Calculated properties

r2SCAN run on Cs3Sb3O8 in P-3m1, trigonal finished: volume = 20.7 Å³/atom